According to optB88-vdW, a neutral Ca monovacancy in tetragonal Pd<sub>6</sub>NbCa in No. 123 (supercell size: 32 atoms, reference: pure elements) (remark: doubtful: it includes the strain energy of another functional's geometry) has a defect formation energy of 3.41 eV.